Relaxed structures from a DFT study of Ge on Si's site at the 90° Shockley partial in Si (Fd-3m)

They can include metastable forms and reference structures, such as a clean host or a free molecule. Learned potentials proposed many of the starting structures, and made any amorphous part.

The defect in the dipole's cell (GeSi575), relaxed in r2SCAN:
576
Lattice="18.8433 -18.9121 -0.0004 21.0148 18.9121 -0.0003 0 0 15.3992" pbc="T T T"
Si 23.083 -12.991 0.045
Si 18.672 -12.2 0.042
Si 25.255 -12.158 0.035
Si 11.933 -9.843 0.035
Si 14.171 -9.044 0.001
Si 9.705 -5.786 0.049
Si 30.726 5.806 0.05
Si 26.255 9.059 0.001
Si 28.494 9.859 0.035
Si 15.169 12.169 0.036
Si 21.753 12.213 0.042
Si 17.341 13.003 0.045
Si 21.007 -16.151 0.106
Si 16.557 -15.347 0.097
Si 16.457 -12.987 0.052
Si 7.474 -6.654 0.055
Si 9.695 -3.37 0.07
Si 31.777 -2.886 0.127
Si 5.066 -2.747 0.112
Si 35.361 2.76 0.112
Si 8.647 2.897 0.128
Si 30.767 3.396 0.072
Si 4.34 3.569 0.104
Si 32.955 6.672 0.055
Si 23.968 13 0.051
Si 17.241 15.355 0.104
Si 23.869 15.36 0.097
Si 19.417 16.163 0.106
Si 37.945 -0.391 0.199
Si 2.48 0.404 0.199
Si 4.737 -0.391 0.265
Si 35.687 0.403 0.264
Si 31.334 -0.607 0.535
Si 9.089 0.619 0.534
Si 29.064 -0.626 1.424
Si 11.36 0.628 1.422
Si 15.744 -0.395 1.687
Si 22.416 -0.384 1.748
Si 18.007 0.396 1.748
Si 24.679 0.406 1.686
Si 26.37 -5.925 1.839
Si 26.433 -3.586 1.798
Si 13.149 -3.472 1.823
Si 19.901 -3.539 1.822
Si 28.65 -2.906 1.784
Si 15.45 -2.74 1.816
Si 22.137 -2.734 1.811
Si 18.285 2.745 1.811
Si 24.968 2.753 1.819
Si 11.776 2.91 1.782
Si 13.991 3.596 1.799
Si 20.521 3.552 1.822
Si 14.053 5.934 1.839
Si 15.296 -9.835 1.931
Si 21.947 -9.843 1.916
Si 28.52 -9.798 1.862
Si 17.527 -9.052 1.918
Si 24.143 -9.037 1.905
Si 30.738 -6.788 1.857
Si 17.56 -6.689 1.874
Si 24.165 -6.693 1.862
Si 13.085 -5.852 1.879
Si 19.793 -5.899 1.864
Si 27.259 3.497 1.851
Si 20.63 5.911 1.864
Si 27.336 5.872 1.884
Si 16.259 6.704 1.862
Si 22.863 6.703 1.874
Si 9.686 6.798 1.857
Si 16.281 9.048 1.905
Si 22.897 9.066 1.917
Si 11.904 9.808 1.862
Si 25.129 9.85 1.931
Si 18.477 9.855 1.916
Si 17.696 -16.141 2.03
Si 19.892 -15.348 2.023
Si 13.094 -13.013 1.986
Si 19.787 -12.992 1.973
Si 15.321 -12.206 1.971
Si 21.984 -12.197 1.964
Si 10.815 -9.023 1.961
Si 10.827 -6.618 1.962
Si 32.917 -5.981 1.966
Si 6.317 -5.885 1.985
Si 32.857 -3.649 2.04
Si 6.244 -3.512 2.024
Si 34.986 -2.757 2.039
Si 8.465 -2.648 2.031
Si 31.97 2.662 2.037
Si 5.438 2.769 2.039
Si 34.188 3.527 2.027
Si 7.567 3.661 2.041
Si 7.508 5.992 1.967
Si 29.597 6.631 1.963
Si 29.61 9.036 1.962
Si 18.44 12.209 1.964
Si 25.105 12.22 1.97
Si 20.638 13.005 1.973
Si 20.533 15.361 2.023
Si 22.73 16.154 2.03
Si 1.409 -0.398 2.118
Si 39.016 0.411 2.117
Si 34.621 -0.41 2.214
Si 5.804 0.422 2.213
Si 8.085 -0.31 2.393
Si 32.341 0.322 2.393
Si 12.374 -0.304 3.417
Si 28.048 0.315 3.415
Si 25.754 -0.395 3.587
Si 14.668 0.406 3.587
Si 29.652 -3.751 3.735
Si 16.552 -3.538 3.747
Si 23.204 -3.528 3.739
Si 18.814 -2.749 3.743
Si 25.426 -2.739 3.715
Si 12.025 -2.645 3.74
Si 19.083 -0.398 3.679
Si 21.339 0.41 3.679
Si 14.998 2.749 3.715
Si 28.398 2.657 3.746
Si 21.606 2.761 3.745
Si 17.22 3.54 3.739
Si 23.866 3.55 3.749
Si 10.773 3.758 3.733
Si 18.639 -9.84 3.848
Si 25.226 -9.824 3.834
Si 20.854 -9.047 3.836
Si 27.422 -9.05 3.789
Si 14.198 -6.665 3.809
Si 20.885 -6.689 3.793
Si 27.425 -6.73 3.768
Si 29.645 -6.055 3.771
Si 16.453 -5.9 3.794
Si 23.1 -5.885 3.782
Si 17.324 5.897 3.782
Si 23.97 5.914 3.794
Si 10.78 6.063 3.77
Si 12.999 6.739 3.769
Si 19.538 6.701 3.793
Si 26.223 6.684 3.812
Si 13.002 9.059 3.789
Si 19.57 9.06 3.836
Si 15.198 9.835 3.834
Si 21.785 9.853 3.847
Si 16.558 -15.346 3.948
Si 16.457 -12.987 3.902
Si 23.083 -12.991 3.895
Si 18.672 -12.2 3.892
Si 25.255 -12.158 3.885
Si 11.93 -9.846 3.885
Si 14.169 -9.046 3.851
Si 7.474 -6.653 3.905
Si 9.705 -5.785 3.899
Si 9.695 -3.37 3.919
Si 30.73 3.383 3.92
Si 30.719 5.799 3.9
Si 32.95 6.667 3.904
Si 26.253 9.063 3.853
Si 28.494 9.86 3.885
Si 15.169 12.169 3.885
Si 21.753 12.213 3.892
Si 17.341 13.003 3.895
Si 23.968 13.001 3.901
Si 23.869 15.36 3.947
Si 21.007 -16.151 3.956
Si 31.777 -2.886 3.978
Si 5.066 -2.747 3.962
Si 37.945 -0.391 4.049
Si 2.48 0.404 4.049
Si 35.363 2.76 3.964
Si 8.647 2.897 3.978
Si 4.34 3.569 3.954
Si 17.241 15.355 3.953
Si 19.418 16.163 3.956
Si 4.737 -0.391 4.114
Si 35.688 0.403 4.115
Si 31.335 -0.607 4.383
Si 9.089 0.619 4.384
Si 29.063 -0.617 5.269
Si 11.36 0.628 5.272
Si 15.744 -0.395 5.536
Si 24.678 0.407 5.536
Si 26.433 -3.585 5.648
Si 28.648 -2.899 5.631
Si 22.415 -0.384 5.597
Si 18.006 0.396 5.598
Si 11.776 2.91 5.631
Si 13.991 3.596 5.648
Si 28.521 -9.798 5.711
Si 30.739 -6.789 5.707
Si 17.56 -6.69 5.724
Si 24.165 -6.692 5.712
Si 13.085 -5.853 5.729
Si 19.793 -5.899 5.713
Si 26.371 -5.924 5.689
Si 13.149 -3.472 5.672
Si 19.901 -3.539 5.672
Si 15.449 -2.74 5.665
Si 22.138 -2.734 5.66
Si 18.284 2.745 5.661
Si 24.973 2.752 5.665
Si 27.274 3.484 5.676
Si 20.519 3.552 5.673
Si 14.053 5.934 5.689
Si 20.63 5.911 5.714
Si 27.338 5.865 5.729
Si 16.259 6.704 5.712
Si 22.863 6.703 5.724
Si 9.686 6.798 5.707
Si 11.905 9.807 5.712
Si 13.092 -13.015 5.835
Si 19.787 -12.992 5.823
Si 15.319 -12.207 5.821
Si 21.984 -12.197 5.813
Si 15.295 -9.837 5.781
Si 21.947 -9.843 5.766
Si 17.527 -9.053 5.767
Si 10.814 -9.023 5.811
Si 24.143 -9.036 5.754
Si 10.827 -6.618 5.812
Si 32.917 -5.981 5.816
Si 6.317 -5.884 5.835
Si 7.508 5.992 5.816
Si 29.596 6.631 5.812
Si 16.281 9.048 5.754
Si 29.61 9.036 5.811
Si 22.897 9.066 5.768
Si 18.477 9.855 5.766
Si 25.128 9.852 5.782
Si 18.44 12.209 5.813
Si 25.105 12.222 5.821
Si 20.638 13.005 5.823
Si 17.696 -16.14 5.881
Si 19.893 -15.348 5.873
Si 32.858 -3.65 5.89
Si 6.244 -3.512 5.874
Si 34.987 -2.757 5.889
Si 8.465 -2.648 5.881
Si 31.96 2.66 5.881
Si 5.438 2.769 5.889
Si 34.181 3.525 5.874
Si 7.567 3.661 5.89
Si 20.533 15.361 5.873
Si 22.73 16.154 5.88
Si 1.409 -0.398 5.968
Si 39.016 0.411 5.967
Si 34.62 -0.41 6.063
Si 5.805 0.422 6.063
Si 8.085 -0.31 6.243
Si 32.339 0.322 6.243
Si 12.374 -0.304 7.267
Si 28.049 0.315 7.265
Si 25.755 -0.394 7.436
Si 14.668 0.406 7.436
Si 19.083 -0.398 7.529
Si 21.339 0.41 7.528
Si 27.423 -9.049 7.638
Si 20.885 -6.689 7.643
Si 27.426 -6.729 7.618
Si 29.645 -6.052 7.619
Si 16.453 -5.901 7.643
Si 23.1 -5.885 7.632
Si 29.651 -3.747 7.582
Si 16.552 -3.538 7.596
Si 23.204 -3.528 7.589
Si 18.814 -2.749 7.593
Si 25.426 -2.738 7.564
Si 12.024 -2.645 7.589
Si 14.996 2.749 7.565
Si 28.399 2.657 7.589
Si 21.608 2.761 7.593
Si 17.218 3.54 7.589
Si 23.87 3.55 7.596
Si 10.773 3.758 7.582
Si 17.323 5.897 7.632
Si 23.97 5.913 7.643
Si 10.78 6.062 7.62
Si 12.999 6.739 7.618
Si 19.538 6.701 7.643
Si 13.003 9.059 7.639
Si 23.083 -12.991 7.745
Si 18.672 -12.2 7.742
Si 25.256 -12.158 7.735
Si 11.93 -9.847 7.735
Si 18.639 -9.84 7.697
Si 25.226 -9.824 7.684
Si 14.169 -9.047 7.701
Si 20.854 -9.047 7.686
Si 14.198 -6.666 7.658
Si 9.705 -5.786 7.749
Si 30.718 5.798 7.749
Si 26.225 6.679 7.658
Si 19.57 9.06 7.686
Si 26.254 9.06 7.701
Si 15.199 9.835 7.684
Si 21.784 9.854 7.697
Si 28.494 9.86 7.735
Si 15.169 12.168 7.735
Si 21.752 12.214 7.742
Si 17.341 13.003 7.745
Si 21.008 -16.151 7.806
Si 16.555 -15.347 7.797
Si 16.456 -12.987 7.751
Si 7.474 -6.653 7.754
Si 9.695 -3.37 7.769
Si 31.777 -2.886 7.827
Si 5.066 -2.747 7.812
Si 35.359 2.759 7.812
Si 8.647 2.897 7.828
Si 30.729 3.382 7.77
Si 4.34 3.569 7.804
Si 32.949 6.666 7.754
Si 23.967 13.002 7.751
Si 17.241 15.355 7.803
Si 23.869 15.361 7.797
Si 19.418 16.163 7.806
Si 37.944 -0.391 7.898
Si 2.48 0.404 7.899
Si 4.738 -0.391 7.964
Si 35.687 0.403 7.964
Si 31.334 -0.608 8.233
Si 9.089 0.619 8.234
Si 29.063 -0.618 9.12
Si 11.36 0.628 9.121
Si 15.744 -0.395 9.386
Si 22.415 -0.384 9.447
Si 18.006 0.396 9.447
Si 24.678 0.407 9.385
Si 26.371 -5.924 9.538
Si 26.433 -3.585 9.497
Si 13.149 -3.472 9.522
Si 19.901 -3.54 9.522
Si 28.648 -2.9 9.48
Si 15.449 -2.74 9.515
Si 22.137 -2.734 9.51
Si 18.284 2.745 9.51
Si 24.973 2.752 9.514
Si 11.776 2.91 9.481
Si 27.274 3.484 9.518
Si 13.99 3.596 9.498
Si 20.519 3.552 9.521
Si 14.053 5.934 9.539
Si 15.295 -9.837 9.63
Si 21.947 -9.843 9.616
Si 28.521 -9.798 9.561
Si 17.526 -9.053 9.617
Si 24.143 -9.037 9.604
Si 30.739 -6.789 9.555
Si 17.56 -6.69 9.573
Si 24.165 -6.693 9.561
Si 13.085 -5.853 9.579
Si 19.793 -5.899 9.563
Si 20.63 5.911 9.563
Si 27.338 5.865 9.578
Si 16.259 6.704 9.562
Si 22.863 6.703 9.573
Si 9.686 6.798 9.557
Si 16.281 9.048 9.605
Si 22.897 9.066 9.617
Si 11.905 9.807 9.561
Si 18.477 9.855 9.616
Si 25.128 9.852 9.629
Si 17.696 -16.141 9.729
Si 19.893 -15.348 9.722
Si 13.092 -13.015 9.685
Si 19.787 -12.992 9.672
Si 15.319 -12.208 9.67
Si 21.984 -12.197 9.663
Si 10.814 -9.023 9.661
Si 10.827 -6.619 9.662
Si 32.917 -5.982 9.665
Si 6.317 -5.884 9.685
Si 32.858 -3.651 9.739
Si 6.244 -3.512 9.724
Si 34.986 -2.757 9.738
Si 8.465 -2.648 9.731
Si 31.959 2.66 9.732
Si 5.438 2.769 9.739
Si 34.18 3.525 9.723
Si 7.567 3.661 9.74
Si 7.508 5.992 9.666
Si 29.596 6.631 9.661
Si 29.61 9.036 9.661
Si 18.44 12.21 9.663
Si 25.105 12.222 9.669
Si 20.638 13.005 9.673
Si 20.533 15.361 9.723
Si 22.73 16.154 9.73
Si 1.409 -0.398 9.817
Si 39.015 0.411 9.817
Si 34.62 -0.41 9.913
Si 5.805 0.422 9.913
Si 8.085 -0.31 10.093
Si 32.339 0.322 10.093
Si 12.374 -0.304 11.116
Si 28.048 0.314 11.115
Si 25.754 -0.395 11.285
Si 14.668 0.406 11.286
Si 29.652 -3.752 11.429
Si 16.552 -3.538 11.446
Si 23.203 -3.529 11.439
Si 18.814 -2.749 11.442
Si 25.425 -2.739 11.414
Si 12.025 -2.645 11.439
Si 19.082 -0.398 11.378
Si 21.338 0.41 11.378
Si 14.997 2.749 11.415
Si 28.398 2.657 11.432
Si 21.606 2.761 11.441
Si 17.22 3.54 11.439
Si 23.866 3.551 11.443
Si 10.773 3.758 11.432
Si 18.639 -9.84 11.547
Si 25.226 -9.824 11.534
Si 20.854 -9.047 11.535
Si 27.422 -9.05 11.488
Si 14.198 -6.665 11.508
Si 20.885 -6.689 11.493
Si 27.425 -6.73 11.467
Si 29.645 -6.056 11.468
Si 16.453 -5.9 11.493
Si 23.1 -5.885 11.481
Si 17.324 5.897 11.482
Si 23.97 5.914 11.492
Si 10.78 6.063 11.47
Si 12.999 6.739 11.468
Si 19.538 6.701 11.493
Si 26.224 6.683 11.505
Si 13.002 9.059 11.488
Si 19.57 9.059 11.536
Si 26.254 9.062 11.549
Si 15.198 9.835 11.534
Si 21.785 9.853 11.547
Si 16.558 -15.347 11.645
Si 16.457 -12.987 11.601
Si 23.083 -12.991 11.594
Si 18.672 -12.2 11.591
Si 25.255 -12.158 11.585
Si 11.93 -9.847 11.585
Si 14.169 -9.046 11.551
Si 7.474 -6.653 11.604
Si 9.705 -5.786 11.598
Si 9.695 -3.37 11.619
Si 30.728 3.383 11.62
Si 30.719 5.798 11.598
Si 32.95 6.666 11.604
Si 28.494 9.86 11.585
Si 15.169 12.169 11.585
Si 21.753 12.213 11.591
Si 17.341 13.003 11.595
Si 23.968 13 11.601
Si 23.869 15.36 11.647
Si 21.007 -16.151 11.656
Si 31.777 -2.888 11.677
Si 5.066 -2.747 11.662
Si 37.944 -0.392 11.748
Si 2.48 0.404 11.749
Si 35.363 2.759 11.659
Si 8.647 2.897 11.678
Si 4.34 3.569 11.653
Si 17.241 15.355 11.653
Si 19.417 16.163 11.656
Si 4.737 -0.391 11.814
Si 35.687 0.403 11.814
Si 31.335 -0.61 12.083
Si 9.09 0.619 12.083
Si 29.063 -0.628 12.964
Si 11.36 0.628 12.971
Si 15.744 -0.395 13.236
Si 24.676 0.406 13.234
Si 26.431 -3.588 13.347
Si 28.647 -2.907 13.327
Si 22.414 -0.384 13.296
Si 18.007 0.396 13.297
Si 11.776 2.91 13.331
Si 27.259 3.495 13.344
Si 13.991 3.596 13.348
Si 28.52 -9.798 13.411
Si 30.739 -6.789 13.406
Si 17.56 -6.69 13.423
Si 24.164 -6.694 13.411
Si 13.085 -5.852 13.429
Si 19.793 -5.899 13.413
Si 26.37 -5.926 13.388
Si 13.149 -3.472 13.372
Si 19.901 -3.54 13.371
Si 15.45 -2.74 13.365
Si 22.137 -2.734 13.36
Si 18.285 2.745 13.36
Si 24.967 2.753 13.36
Si 20.521 3.552 13.372
Si 14.053 5.934 13.389
Si 20.63 5.911 13.413
Si 27.336 5.87 13.424
Si 16.259 6.704 13.412
Si 22.863 6.702 13.423
Si 9.686 6.798 13.407
Si 11.904 9.807 13.411
Si 13.093 -13.014 13.534
Si 19.786 -12.992 13.522
Si 15.32 -12.207 13.52
Si 21.984 -12.197 13.513
Si 15.295 -9.836 13.48
Si 21.947 -9.843 13.465
Si 17.527 -9.053 13.467
Si 10.814 -9.023 13.511
Si 24.143 -9.037 13.454
Si 10.827 -6.618 13.511
Si 32.917 -5.982 13.516
Si 6.317 -5.885 13.534
Si 7.507 5.992 13.516
Si 29.597 6.63 13.511
Si 16.281 9.048 13.454
Si 29.61 9.035 13.511
Si 22.897 9.066 13.467
Si 25.129 9.85 13.48
Si 18.477 9.855 13.466
Si 18.44 12.209 13.513
Si 25.105 12.22 13.52
Si 20.638 13.005 13.523
Si 17.695 -16.141 13.579
Si 19.892 -15.348 13.572
Si 32.858 -3.65 13.59
Si 6.244 -3.513 13.573
Si 34.986 -2.757 13.588
Si 8.465 -2.648 13.58
Si 31.969 2.66 13.577
Si 5.438 2.769 13.589
Si 34.188 3.526 13.57
Si 7.567 3.661 13.59
Si 20.533 15.36 13.573
Si 22.73 16.153 13.579
Si 1.409 -0.398 13.667
Si 39.015 0.411 13.667
Si 34.619 -0.41 13.763
Si 5.805 0.422 13.763
Si 8.085 -0.31 13.943
Si 32.338 0.322 13.942
Si 12.374 -0.304 14.966
Si 28.045 0.278 14.961
Si 25.748 -0.402 15.134
Si 14.668 0.406 15.136
Si 19.084 -0.398 15.229
Si 21.339 0.41 15.228
Si 27.423 -9.05 15.338
Si 20.884 -6.69 15.343
Si 27.425 -6.73 15.318
Si 29.645 -6.054 15.319
Si 16.454 -5.9 15.343
Si 23.098 -5.887 15.331
Si 29.651 -3.749 15.281
Si 16.553 -3.537 15.296
Si 23.201 -3.531 15.289
Si 18.814 -2.749 15.293
Si 25.422 -2.744 15.264
Si 12.025 -2.645 15.289
Si 14.998 2.749 15.265
Ge 28.406 2.656 15.291
Si 21.609 2.761 15.292
Si 17.22 3.54 15.289
Si 23.871 3.55 15.296
Si 10.773 3.758 15.282
Si 17.324 5.897 15.331
Si 23.97 5.913 15.343
Si 10.78 6.063 15.32
Si 12.999 6.739 15.318
Si 19.538 6.701 15.343
Si 13.002 9.059 15.338
Si 18.639 -9.84 15.397
Si 25.226 -9.824 15.384
Si 20.853 -9.048 15.385
Si 14.199 -6.664 15.358
Si 26.225 6.678 15.358
Si 19.57 9.059 15.386
Si 15.198 9.835 15.384
Si 21.785 9.853 15.397
